DFT results

When the N_O-F_O complex in sapphire (Al2O3) (charge +1, spin 1/2, about C1 symmetry, nucleus: Al with 5 O at 1.87 to 1.99 Å and 1 N at 1.93 Å, 1.93 Å from the atom with the most spin) is calculated with DD-PBE0 on HSE06 geometries, the aluminum-27 nuclear quadrupole coupling eQV_zz/h is -3.48 MHz and the spin-up minus spin-down electron count in the atom's Voronoi cell is 0.005 electrons. When the point defect W_Al in wurtzite AlN (charge +2, spin 1/2, about Cs symmetry, nucleus: Al with 4 N at 1.86 to 1.94 Å, 3.08 Å from the atom with the most spin) is calculated with PBEsol on HSE06 geometries, the aluminum-27 nuclear quadrupole coupling eQV_zz/h is 8.32 MHz and the spin-up minus spin-down electron count in the atom's Voronoi cell is 0.013 electrons.